DFT results

Compound	Symmetry	System	Functional	Remark	Result	measured
Ba2PbTiO6	Fm-3m	-	r2SCAN+rVV10	-	shear modulus 93 GPa; Young's modulus 232 GPa	-
AgHgCdTe3	C2/m, #12	-	r²SCAN	-	density 6.78 g/cm³; energy above competing phases 89 meV/atom; cohesive energy 2.06 eV/atom; states at Fermi level 0.45 per eV per atom	-
Ni4IrN	Cmmm	-	r²SCAN	-	magnetic moment 0.00 μB/atom	-
NbNiAl	F-43m, #216	(110) slab, spin-paired calculation	r²SCAN	-	surface energy 2.57 J/m2	-
La3P2N	Pnma	-	HSE06	-	volume 25.9 Å³/atom	-
BaAu2SnSe4	P-42_1c, #114	-	r²SCAN	-	volume 29.4 Å³/atom	-
Co3NiCu8	P3m1, #156	-	r²SCAN	-	shear modulus 68 GPa; Young's modulus 180 GPa	-
Lu3Pd4	R-3	(41-50) surface	r2SCAN+rVV10	-	work function 3.65 eV	-
N-apatite Dy5Si3O12N	-	-	GGA-PBEsol	-	volume 12.3 Å³/atom	-
Ca2YAu3	Cmmm, #65	-	r²SCAN	-	volume 23.3 Å³/atom	-
Zn2BeTe3	Cc, #9	(010) slab, slab: large	the study of adsorption in HSE06+D4 (starting from r2SCAN+rVV10's structures)	-	adsorption energy of H2O by HSE06+D4 -1.15 eV	-
RbLi2Mn2SiAs	P4/nmm, #129	-	r²SCAN	-	shear modulus 23 GPa; Young's modulus 53 GPa	-
Ag4CuCd7In4Se15At	P1, #1	-	HSEsol	-	magnetic moment 0.00 μB/atom	-
Pb2AcBr2F5	C2/m	(010) surface	r²SCAN	-	surface energy 0.07 J/m2	-
Sr6Ti4IrNbV12O48	P1	-	r²SCAN	-	density 3.82 g/cm³; energy above competing phases 3 meV/atom; cohesive energy 6.10 eV/atom	-
K2RuH6	Fm-3m, #225	-	r2SCAN+rVV10	-	volume 15.3 Å³/atom	-
Ca8Mn15BeP16	P1	-	r²SCAN	-	volume 19.2 Å³/atom	-
Li2HgSn2F12	R-3, #148	-	r2SCAN+rVV10	-	density 5.40 g/cm³; energy above competing phases 2 meV/atom; cohesive energy 3.97 eV/atom	-
Bi2GeO5	Cmc2_1, #36	-	HSE06	-	calculated band gap 3.87 eV	Bi2GeO5 (orthorhombic, Cmc21): optical gap 3.35 eV (powder, nanostructure, from absorption edge near 370 nm, nanosheet microflowers, UV-vis diffuse reflectance)
Cs4BeGa3Ti3O12(AsO4)	P2_1, #4	-	HSE06	-	calculated band gap 5.59 eV	-
TlIn5GaO9F3	P1, #1	v_F defect	a hydrogen-like model (on r2SCAN+rVV10's band mass)	a hydrogen-like estimate	defect's donor level by DD-RSH-CAM, below the conduction-band bottom 0.02 eV; distance of the F vacancy's deepest level from a band edge, by DD-RSH-CAM 0.02 eV	-
CsCo3Ge4	R-3m, #166	-	r2SCAN+rVV10	-	share of the equilibrium shape on its main form of face 82 %; flatness of the equilibrium shape 8.17; elongation of the equilibrium shape 1	-
Hg2OCl	P-1	-	r2SCAN+rVV10	-	formation energy -0.55 eV/atom	-
BaAuAs	P6_3/mmc, #194	(10-11) slab	r²SCAN	-	surface energy 0.68 J/m2	-